[r²SCAN+rVV10] Ta4CoAl in P4/mcc, (101) surface, 7.8 Å film: surface energy per unit area = 3.1 J m-2
[HSE06] ZrTa₃Al₂C₂(112̄0) in P3m1, 4.7 Å film: computed Eg = 0.0 eV
[RS-DDH] La2TaNbO8 in C2: computed Eg = 5.8 eV
[rVV10] Ge₂OF₄ in Cc, point defect V_F (q = 0) (site 4 of 4), 28-atom cell (remark: doubtful): total spin moment ms of the cell = 0.500 Bohr magnetons
[optB88-vdW] zinc tantalate (ZnTa₂O₆) in P4₂/mnm, point defect Sb_Ta, 1 in 8: computed largest eigenvalue gap in the neighborhood of the Fermi level = 2.548 eV, computed ε(lowest unoccupied) − ε(highest occupied) = 2.548 eV [experimental value: undoped ZnTa2O6 (Pbcn): band gap 4.36 eV]
[PBEsol] Mg₄Pt₅Cu(110) in P4/mmm, 8.3 Å film: work function φ = 4.3 eV
[r2SCAN] Al2PSb in Pmc21, Pb substituting for Al (site 2 of 2), 1 in 16: unit cell dimension a = 4.154 Å, b lattice parameter = 7.171 Å, c = 6.773 Å, mean dopant–neighbour distance over the 4 closest atoms = 2.840 Å, lattice volume change on a per-atom basis = 2.404 %
[HSE06] Rb₂HgSnTe₄ in I4̄2m, point defect Ca_Rb, 1 in 8: computed largest eigenvalue gap in the neighborhood of the Fermi level = 1.053 eV, computed ε(lowest unoccupied) − ε(highest occupied) = 0.000 eV